alpha-quartz SiO2, F–Mg defect pair (F(O)–Mg(Si)), charge -1, atom: Mg with 3 O at 1.84 to 1.86 Å and 1 F at 2.04 Å, part of the defect by HSE06 ΔSCF on r²SCAN geometries (remark: such values missed their lab check, which had only other elements; the frozen core may make Mg's shifts 10 to 20% too large) → Mg 2p binding energy minus that of magnesium substituting for silicon in charge state -2 1.91 eV
the aqueous cleavage of the Si-O bond of Si(C2H5)(OH)2-OSiH3 (a cluster model of a low-k film or a silane's monolayer) by F⁻, 3 further explicit waters, etchant at 1 mol/L, associative path by LC-ωPBE-D3(BJ)/SMD//B3LYP-D4 (remark: this method missed its lab check) → free energy of activation ΔG_act (25 °C, max. rise from reactants or any prior minimum) 78.8 kJ/mol, log10 of the Eyring rate constant per bond (s⁻¹) at 25 °C and 1 M etchant -1.0
substitutional Te on the S site in freestanding 1T-ZrS2 monolayer by HSE06 (remark: one charge is never the lowest in HSE06 (negative U); such values missed their lab check) → ε(2+/+) − Ev 0.49 eV, Ec − ε(2+/+) 1.57 eV, (+2/+1) transition level referenced to vacuum -6.62 eV, ε(+/0) − Ev 0.25 eV, donor ionization energy (+/0) 1.80 eV, (+1/0) transition level referenced to vacuum -6.85 eV
clean Mo(110) surface, bis(tert-butylimido)bis(dimethylamido)molybdenum adsorbed on a full inhibitor layer of acetic acid (bound by AcOH → C2H3O* + O* + ½ H2; 3.9 per nm²), slab cell with a surface area of 1.54 nm² by r²SCAN+rVV10 → shortest nitrogen–hydrogen distance, from the molecule to an inhibitor 2.47 Å, precursor Mo height relative to the top of the undisturbed layer (highest heavy atom) 3.0 Å, q_Bader of the adsorbed molecule 0.03 e
gas-phase dissociative ionization e⁻ + Me2NNH2 → NMe2 + NH2⁺ + 2 e⁻, parent molecule: 1,1-dimethylhydrazine by ωB97M-V//ωB97X-D3(BJ) → reaction threshold energy from thermochemistry at 0 K 13.70 eV
one Ir atom on free-standing monolayer h-BN with a six-atom hole (one ring) whose 6 rim atoms each carry one H by RPBE on r²SCAN+rVV10 geometries (remark: the same calculation in r2SCAN+rVV10 missed its lab check; the top is a crossing of two electronic states) → penetration transition-state energy vs. free atom -0.85 eV, energy of the penetration transition state referenced to the adatom on the pristine sheet -0.62 eV
bare C54 TiSi2(001) surface, HfI4 adsorbed, slab cell with a surface area of 1.57 nm² by RPBE//r²SCAN+rVV10 (remark: not checked against measurements; the slab has a lower form) → molecular adsorption energy (negative if bound) -2.61 eV
GaAs (F-43m) with C on 6.25% of the As sites (1.4×10²¹ cm⁻³), periodic array of neutral dopants, at the undoped r2SCAN lattice, no spin-orbit coupling by LAK on r²SCAN geometries (remark: not checked against measurements) → L-valley offset from the conduction band edge in the undoped material 0.276 eV, doping-induced shift of the L valley relative to the conduction band edge 0.218 eV
gaseous VOF⁻, quartet, anion of: fluorooxovanadium by ωB97M-V//ωB97X-D3(BJ) (remark: the doublet is spin-contaminated, so the true gap may differ much) → doublet–quartet electronic energy gap (ED − EQ) 0.36 eV
amorphous In-Ga mixed oxide with a molar In-to-Ga ratio of 1:5, In atom (neighbours O at 2.05, 2.10, 2.12, 2.18 and 2.27 Å; nearest metal Ga at 3.00 Å; 4.24 Å from the defect) at an O vacancy (charge +1; the missing O was bonded to 3 Ga; nearest metals Ga at 1.8 Å, Ga at 2.2 Å, Ga at 2.4 Å, Ga at 3.4 Å and Ga at 3.5 Å) by LAK on r²SCAN geometries (remark: not checked against measurements; a learned potential made the glass; the isotropic part lacks core polarization; this form is never the stable one in HSE06) → ¹¹⁵In isotropic hyperfine coupling constant -18.9 MHz, principal ¹¹⁵In hyperfine coupling constant of least magnitude -18.4 MHz, middle eigenvalue of the In-115 hyperfine matrix (ordered by magnitude) -18.8 MHz, ¹¹⁵In A-tensor principal value (largest by absolute value) -19.4 MHz
dissociation of adsorbed MoNI2 into adsorbed MoNI and I on Mo/N-terminated β-Mo2N(001) by optB88-vdW//rev-vdW-DF2 (remark: this method puts whole depositions too far uphill) → ΔrE for separately adsorbed species -0.53 eV
reactant complex of the gas-phase ligand exchange Ir(acac)(CO)2 + AlI3 → IrI(CO)2 + Al(acac)I2, singlet; acac: acetylacetonate by ωB97M-V//ωB97X-D3(BJ) (remark: not checked against measurements) → enthalpy minus the summed enthalpies of the isolated reactants, all at 298 K -102.1 kJ/mol